Computed values

Within MS0, BiGaO3 [#167] is found to have a hole mass (harmonic mean over directions) of 0.946 m_e.

Measurements on unstrained SiC (3C, F-43m) find a hole mass of 0.45 m_e. β-SiC (ε_biax = -1% in the (111) plane) was studied in GLLB-SC, where its hole mass (harmonic mean over directions) equals 0.526 m_e.